{"compound": "KTcO(AsO4)", "space_group": "P-1, no. 2", "method": "r²SCAN", "density [g/cc]": 4.67, "cohesive energy [eV/atom]": 4.68}
{"compound": "chromium(II) orthosilicate (Cr2SiO4)", "space_group": "I-42m, no. 121", "method": "r²SCAN+U", "density [g/cc]": 3.93, "E_compound − E_competing phases [meV/atom]": 160}
{"compound": "KCr3O8", "space_group": "C2/m, no. 12", "method": "r²SCAN", "density [g/cc]": 3.03, "cohesive energy [eV/atom]": 4.90}
{"compound": "Cr2SiB2", "space_group": "P63/mmc, no. 194", "method": "r²SCAN", "density [g/cc]": 5.24, "E_compound − E_competing phases [meV/atom]": 232, "cohesive energy [eV/atom]": 4.93, "electronic DOS g(EF) [per eV per atom]": 0.27}
{"compound": "NbBO4", "space_group": "I41/a, no. 88", "method": "r²SCAN+rVV10", "density [g/cc]": 5.71, "E_compound − E_competing phases [meV/atom]": 184, "cohesive energy [eV/atom]": 6.75, "lab value": "NbBO4 (zircon type, I41/amd): density = 5.27 g/cm³ (X-ray density)"}
{"compound": "BeB2C4", "space_group": "Cm, no. 8", "method": "r²SCAN", "density [g/cc]": 2.30, "E_compound − E_competing phases [meV/atom]": 99, "cohesive energy [eV/atom]": 6.67}
{"compound": "KCuCrF6", "space_group": "P4mm, no. 99", "method": "r²SCAN+U", "density [g/cc]": 3.56}
{"compound": "YMnCo4", "space_group": "Cmmm", "method": "r²SCAN", "density [g/cc]": 7.25, "cohesive energy [eV/atom]": 4.49, "electronic DOS g(EF) [per eV per atom]": 0.767}
{"compound": "Cs2BaP2O7", "space_group": "C2, no. 5", "method": "r²SCAN", "density [g/cc]": 4.26, "E_compound − E_competing phases [meV/atom]": 7, "cohesive energy [eV/atom]": 5.20}
{"compound": "LiCo2Sb3As3", "space_group": "R-3, no. 148", "method": "GGA-PBE", "density [g/cc]": 6.92, "E_compound − E_competing phases [meV/atom]": 108, "cohesive energy [eV/atom]": 3.39, "electronic DOS g(EF) [per eV per atom]": 0.44}
{"compound": "Li4Ba3Bi2As2", "space_group": "Immm, no. 71", "method": "r²SCAN+rVV10", "density [g/cc]": 5.68, "E_compound − E_competing phases [meV/atom]": 6, "cohesive energy [eV/atom]": 3.25, "electronic DOS g(EF) [per eV per atom]": 0.07}
{"compound": "EuCuSF", "space_group": "P4/nmm", "method": "r²SCAN", "density [g/cc]": 6.78, "cohesive energy [eV/atom]": 4.73}